[FeF3(H2O)2]− in water (trigonal bipyramidal, quintet) was studied in ωB97M-V/SMD//B3LYP-D4 with no outer waters, where its minimum iron–fluorine Wiberg bond index equals 0.21, its Fe–F Wiberg bond index (highest value) equals 0.28 and its Fe–OH2 Wiberg bond index equals 0.12.